formula, system, functional, result
Ca-doped orthorhombic Pbcn HfO2 with 3.12% of cation sites doped and charge-compensating O vacancies on 1.56% of O sites, "on a (001) polar-phase template at -3% epitaxial strain, in its own energetically favored orientation, one Hf31CaO63 quasirandom configuration", r²SCAN+rVV10, effective CN of Ca 5.0; mean bond distance of Ca to its bonded neighbours 2.250 Å; effective CN of Hf 5.7; mean bond distance of Hf to its bonded neighbours 2.064 Å; effective CN of O 2.9; mean bond distance of O to its bonded neighbours 2.067 Å
Ca-substituted polar orthorhombic Hf0.5Zr0.5O2 with Ca on 3.12% of cation sites and 1.56% of the O sites vacant to compensate it, "(001) film, +2% biaxial strain, one Zr16Hf15CaO63 SQS", r²SCAN+rVV10, effective CN of Ca 6.0; mean bond distance of Ca to its bonded neighbours 2.321 Å; effective CN of Hf 6.5; mean bond distance of Hf to its bonded neighbours 2.139 Å; effective CN of Zr 6.5; mean bond distance of Zr to its bonded neighbours 2.154 Å
antipolar orthorhombic Pbca ZrO2 with a calcium cation fraction of 3.12% and a compensating oxygen-vacancy concentration of 1.56% of O sites, "on a (001) polar-phase template at +2% epitaxial strain, in its own energetically favored orientation, one Zr31CaO63 quasirandom configuration", r²SCAN+rVV10, effective CN of Ca 6.0; mean bond distance of Ca to its bonded neighbours 2.328 Å; effective CN of Zr 6.7; mean bond distance of Zr to its bonded neighbours 2.157 Å; effective CN of O 3.4; mean bond distance of O to its bonded neighbours 2.157 Å